Q: What does HSE06 on r2SCAN geometries give for an In atom (neighbours O at 2.08, 2.09, 2.10, 2.11 and 2.23 Å; nearest metal Zn at 3.12 Å; 4.37 Å from the defect) at an O vacancy holding one H (charge 0; as H on metal; the missing O was bonded to 3 In and 1 Ga; nearest metals Ga at 1.9 Å, In at 2.6 Å, In at 2.6 Å, In at 3.2 Å and Ga at 3.2 Å) in low-density non-crystalline InGaZnO<sub>4</sub> (mass density 5.53 g/cm³) (remark: a learned potential made the glass; this form is never the stable one in HSE06)?
A: The spin-up minus spin-down s-electron count in the atomic PAW sphere is 0.001 electrons, the p spin population ρ<sub>p</sub> inside the atom's PAW sphere is 0.001 electrons and the spin-up minus spin-down d occupation in the atom's PAW sphere is 0.001 electrons.